DFT results

When In₂Ag₃Au (Amm2) is calculated with MACE-MPA-0 (machine-learned potential), the lowest optical phonon at the zone centre (negative if imaginary) is 56.08 cm⁻¹.
When TiCu₂Ag₂Te₄ (I4̄2m) ((001) biaxial strain, ε = +1.5%) is calculated with hybrid DFT (HSE06), the lowest optical phonon at the zone centre (negative if imaginary) is 44.13 cm⁻¹.